First-principles data

r2SCAN+rVV10 predicts that the reaction Fe* + Cl* + CH4(g) → Fe(CH3)* + HCl(g) at a top Fe atom (originally bonded to 5 Cl) on FeCl2(10-14) (1.50 nm² cell) (remark: not checked against measurements) has a ΔE_rxn for the ligand-uptake step of 2.46 eV.
LAK on r2SCAN geometries predicts that an O atom (bonded to 2 Ga and 1 Zn; 2.82 Å from the defect) at an O vacancy holding two H (charge +2; as one H on metal and a hydroxyl; the missing O was bonded to 1 Ga and 3 Zn; nearest metals Zn at 1.7 Å, Zn at 2.0 Å, Zn at 2.9 Å, Ga at 3.0 Å and Zn at 3.1 Å) in a-Ga-Zn-O (cation ratio Ga:Zn = 1:2) (remark: such values missed their lab check; a learned potential made the glass; includes a lasting rearrangement of the glass) has a ¹⁷O quadrupole coupling constant (C_Q) of 4.74 MHz.
rev-vdW-DF2 predicts that decomposition of adsorbed cyclic CCHCH2CH2CHCHCHCH into adsorbed cyclic CCHCH2CHCHCHCHCH plus adsorbed H on θ-CuAl2(101) with Al/Cu termination (remark: this method missed its lab check; the barrier may be too low, as DFT didn't follow the whole path) has an activation energy (E_a) relative to the adsorbed reactant state of 1.31 eV.
HSE06 ΔSCF on r2SCAN geometries predicts that P on Si's site next to P on Si's site in HfSiO4 in I41/amd (charge 0, atom: P with 3 O at 1.57 to 1.59 Å and 1 Si at 2.31 Å, part of the defect) (remark: such values missed their lab check, which had only other elements) has a ΔE_B(P 2p) relative to P_Si (q = +1) of -2.50 eV.
transition-state theory on r2SCAN+rVV10 with PBEsol's prefactor gives an isolated Bi adatom at the B-type step (triangular microfacet) on Pd(111) (remark: this method missed its lab check on barriers; the slab's magnetism may be an artefact) a step-edge diffusion hop rate per path along the lower side of the step at 25 °C of 200 s⁻¹, a step-edge diffusion hop rate per path along the lower side of the step at 100 °C of 19000 s⁻¹, a step-edge diffusion hop rate per path along the lower side of the step at 250 °C of 3.4e+06 s⁻¹ and a step-edge diffusion hop rate per path along the lower side of the step at 400 °C of 6.1e+07 s⁻¹.
ωB97M-V/SMD//B3LYP-D4 predicts that the aqueous reaction Si(NHSiH3)(NH2)2-NH2 + HF + HCl (Si–N cleavage, silicon nitride cluster model) (3 extra explicit H2O, [preassociated etchant] = 1 M, associative mechanism) (remark: this method missed its lab check; ωB97M-V's Si-N barriers are far below those from measured etch rates) has a gas-phase ΔE_el part of the activation Gibbs energy at 25 °C of 39.2 kJ mol⁻¹, a continuum solvation correction ΔΔG_solv to the free-energy barrier at 25 °C of 4.8 kJ mol⁻¹, a zero-point component ΔE_ZPE of the Gibbs activation energy at 25 °C of -9.8 kJ mol⁻¹, a ΔH_therm contribution to ΔG‡(25 °C) of 2.5 kJ mol⁻¹ and a −TΔ‡S (25 °C) of -6.4 kJ mol⁻¹.
GGA-PBEsol predicts that the band of the umbrella of CH3 bonded to Si (3 modes per cell) at the reacting site before the step O-SiMe3* + ZrCl4 → O-ZrCl3* + SiMe3Cl (earlier: SiMe3(NMe2) binds at O-H and loses NMe2 as HNMe2) on hydroxylated (101) face of α-cristobalite SiO2 with 4.9 OH nm⁻² present as single silanols (cell area 1.6 nm²) (remark: not checked against measurements) has an I_IR per cell (E ⊥ surface) of 20 km/mol.
PBEsol + harmonic transition-state theory on rescaled r2SCAN geometries and vibrations predicts that P migration by the interstitial mechanism in W in Pm-3n (under 1 bar of P2, as if the solution stayed dilute and no compound formed) (remark: not checked against measurements) has a log₁₀[Φ/(atoms m⁻¹ s⁻¹)] at 100 °C of -24.0, a log₁₀[Φ/(atoms m⁻¹ s⁻¹)] at 400 °C of -5.4 and a log₁₀[Φ/(atoms m⁻¹ s⁻¹)] at 800 °C of 3.2.